Computed values

crystal & space group & functional & result \\
\hline
Sr2LaWN4 & Pmn2_1, orthorhombic & r2SCAN & W–N nearest-neighbor distance 1.85 Å; La–N nearest-neighbor distance 2.30 Å; Sr–N nearest-neighbor distance 2.48 Å \\
Y4CTe2 & C2/m, monoclinic & r2SCAN+rVV10 & Y–C nearest-neighbor distance 2.44 Å; Y–Te nearest-neighbor distance 3.13 Å \\
Y4C2Bi & Cmcm, orthorhombic & r2SCAN & Y–C nearest-neighbor distance 2.43 Å; Y–Bi nearest-neighbor distance 3.08 Å \\
Ba5Sn2Sb & I4/mcm & r2SCAN & minimum Sn–Sn interatomic distance 3.00 Å; Ba–Sn nearest-neighbor distance 3.61 Å; Ba–Sb nearest-neighbor distance 3.80 Å \\
neptunium nitride & Fm-3m, cubic & r2SCAN & Np–N nearest-neighbor distance 2.49 Å \\
BaCaAl2 & C2/m & r2SCAN & minimum Al–Al interatomic distance 2.59 Å; Ca–Al nearest-neighbor distance 3.24 Å; Ba–Al nearest-neighbor distance 3.62 Å \\
NiAuI4 & C2/m, monoclinic & r2SCAN+U+rVV10 & Ni–I nearest-neighbor distance 2.73 Å; Au–I nearest-neighbor distance 2.77 Å \\
TiFePtZn & F-43m, cubic & r2SCAN & Pt–Zn nearest-neighbor distance 2.63 Å \\